Calculated properties

| Crystal | Symmetry | System | Theory | Remark | Result |
|---|---|---|---|---|---|
| monoclinic HfO₂ | P2₁/c | complex formed by a calcium-on-hafnium substitution and a tungsten-on-hafnium substitution, charge -2, spin 1, about C1 symmetry, nucleus: W with 7 O at 1.97 to 2.21 Å, part of the defect and with the most spin | PBEsol on HSE06 geometries | - | Voronoi atomic spin population ρ 1.343 electrons |
| α-cristobalite SiO2(101) with 2.4 OSiMe3 and 2.4 OH per nm² | - | Si atom (in a molecule with no bond to the surface; bonded to 4 O) of intact adsorbed Si(OEt)4, coverage 0.61 per nm² | r2SCAN on r2SCAN+rVV10 geometries | one of several forms of this termination | Q_Bader of Si (ground state) 3.20 e; Bader charge of Si with the core hole (hole charge included) 3.42 e; adsorbate Bader electron gain in the core-hole state (overstates charge transfer) 0.07 |
| bare Ru(0001) | - | band of the C-O stretch of CO bonded to Ru (one mode per cell) at the reacting site after the step Ni(CO)4 → Ni(CO)3* + CO*, 1.0 nm² cell | r2SCAN+rVV10 | such values missed their lab check in r2SCAN+rVV10; the product may have lower forms | harmonic vibrational wavenumber ν̃ 2027 cm-1 |